Calculated properties

crystal & case & functional & remark & additional specific resistance due to the solute [fΩ m²] & Sharvin-corrected specific resistance [fΩ m²] & mean electron reflectance with the (1 -4 1) grain as the incident side [%] & mean electron reflectance with the (-11 -4 5) grain as the incident side [%] & Landauer conductance per unit area [×10¹⁵ S/m²] \\
\hline
interstitial oxygen at the asymmetric Σ27 grain boundary (1 -4 1)/(-11 -4 5) in body-centred cubic molybdenum (35.4° misorientation) & rank 36 among 87 sites, lowest MLIP energy first, solute density 0.79 nm⁻² & r2SCAN + Landauer transport & this method missed its lab check on pure metals' clean boundaries & 0.051 & 0.996 & 55.2 & 54.5 & 0.5507 \\